Computed values

With r2SCAN meta-GGA, we obtain for P2Pd3Sr in C2/m a formation enthalpy of -0.8 eV/atom. Calculations on BaHg8 in C2/m with r2SCAN meta-GGA yield a magnetic moment of 0.0 Bohr magnetons per atom. Calculations on iron diboride in Pnma with r2SCAN meta-GGA yield a density ρ of 6.06 g/cm3, a signed distance to the hull of all other phases (positive above) of 40 meV atom⁻¹ and a cohesive energy per atom of 5.82 eV/atom. With DFT (PBEsol), we obtain for C2CrTi in R-3m a magnetic moment of 0.0 Bohr magnetons per atom. Calculations on an Al5Mn3(114) slab in I4/mmm with r2SCAN meta-GGA yield a surface energy γ of 1.3 J/m^2. Calculations on NaZnAs in P4/nmm with r2SCAN meta-GGA yield a bulk modulus B_0 of 44 GPa. Calculations on Co5Fe11 in P4/mmm with r2SCAN meta-GGA yield a magnetic polarization (J = μ_0M) from r2SCAN of 2.48 T. With r2SCAN+rVV10, we obtain for the (11-1) surface of As16S17 in P2 a surface energy γ of 0.1 J/m^2. With PBEsol+DMFT at 600 K, paramagnetic, we obtain for iron(II) orthosilicate in Pnma a highest DMFT-calculated instantaneous local moment along the quantization axis of 3.90 Bohr magnetons, a DMFT long-time local moment along one axis in the paramagnetic state, maximum over sites of 3.88 Bohr magnetons and a paramagnetic bandgap E_g calculated with DMFT of 3.4 eV. Calculations on Ba2NdRuO6 in C2/m with r2SCAN+rVV10 (remark: 4f levels left out) yield a calculated electronic band gap of 1.0 eV. With r2SCAN meta-GGA, we obtain for F3Mg3N in Pm-3m a formation enthalpy of -2.8 eV/atom. Calculations on Mg3STe2 in P3m1 with r2SCAN+rVV10 yield a cell volume per atom of 29 Å³ per atom. Calculations on a CaCu2O7Sr2Tl(100) slab in P4/mmm with r2SCAN meta-GGA yield a surface energy γ of 1.0 J/m^2. With HSE06 hybrid DFT, we obtain for lithium tetrahydridoborate in Ama2 a calculated electronic band gap of 6.8 eV. Calculations on CGaTiV in P-3m1 with r2SCAN meta-GGA yield a direction-averaged CLTE at 300 K (full QHA with r2SCAN) of 8.2 10⁻⁶/K, a percentage of the positive CTE contribution offset by negative-Grüneisen modes at 300 K (r2SCAN) of 0.00 %, a min. directional CLTE (r2SCAN, 300 K) of 5.7 10⁻⁶/K and a largest principal thermal expansion coefficient at 300 K calculated with r2SCAN of 9.0 10⁻⁶/K. With r2SCAN meta-GGA, we obtain for GeSb6Ti10 in P-31m a density ρ of 6.83 g/cm3, a signed distance to the hull of all other phases (positive above) of -13 meV atom⁻¹, a cohesive energy per atom of 4.50 eV/atom and a density of states at the Fermi level of 0.69 per eV per atom. With r2SCAN+U+rVV10, we obtain for LuO4W in P2/c a cell volume per atom of 12 Å³ per atom. Calculations on nickel phosphorus triselenide in C2/m with r2SCAN+rVV10 yield a calculated smallest direct gap of 1.29 eV. Experiment gives it an optical gap of 1.2 eV. Calculations on AlK3Sb2 in Ibam with r2SCAN meta-GGA yield a G-modulus of 9 GPa and a modulus of elasticity of 23 GPa. With r2SCAN+U, we obtain for beta′-molybdic oxide a formation enthalpy of -1.9 eV/atom. Experiment gives MoO3 (orthorhombic MoO3 type, Pnma) a formation enthalpy of -180.3 kcal/mol (298 K). With r2SCAN meta-GGA, we obtain for an Al2CaPt3(30-31) slab in P6/mmm a work function of 4.1 eV. With r2SCAN meta-GGA, we obtain for GeSi7Ti8 in P-1 a cell volume per atom of 15 Å³ per atom. With HSE06 hybrid DFT, we obtain for Bi3InS6 in P21/m a calculated electronic band gap of 1.8 eV. Calculations on GeInSe in R-3m with r2SCAN+rVV10 yield a cell volume per atom of 27 Å³ per atom.